Calculated properties

an N vacancy with added H near the interface of SiO2 on the polar faces of GaN, 5.9 Å into the GaN from interface 2, the N face, (000-1), of GaN against SiO2 by DFT-HSE06 (remark: one site in one model; the passivant doesn't stay bonded at the defect; not checked against measurements) -> E_bind of H (isolated-atom reference, positive = stable against loss of the atom), same charge +2 with and without the atom 3.32 eV, binding energy relative to an isolated H atom with the Fermi level at midgap of GaN (positive = bound) 2.11 eV
HCl attack on the Hf-O bond of the cluster Hf(OH)3-OTi(OH)3 representing doped or mixed HfO2, aqueous phase, microsolvated by 3 additional H2O, c(preassociated etchant) = 1 mol/L, entering ligand first adds to the metal center by ωB97M-V/C-PCM//B3LYP-D4 (remark: this method missed its lab check; includes the metal's uptake of water; the metal may hold too few waters; forms with a further bridge, which can be much lower, were left out) -> Gibbs free energy of TS2 (2 H transfers) relative to the separated reactants at 25 °C -57.2 kJ mol⁻¹, relative free energy of the bond-intact second intermediate bearing a new non-aqua ligand on the metal (25 °C, sum of isolated reactants set to zero) -71.6 kJ mol⁻¹, Gibbs free energy change from the isolated reactants to transition state 3 (hafnium–oxygen bond scission) at 25 °C -57.5 kJ mol⁻¹